r2SCAN+rVV10 shifted to the HSE06 gap run on CoSeCl (No. 156) finished: calculated onset above band gap = 0.51 eV, onset of direct absorption at 10 per μm = 2.97 eV, direct absorption at 589 nm = 0.00 per μm, efficiency of an ideal solar cell 0.5 μm thick by direct absorption = 4.5 %
r2SCAN+rVV10 shifted to the HSE06 gap run on BaMg2As2 (No. 62) finished: calculated onset above band gap = 0.53 eV, onset of direct absorption at 10 per μm = 2.75 eV, direct absorption at 589 nm = 0.51 per μm, efficiency of an ideal solar cell 0.5 μm thick by direct absorption = 14.9 %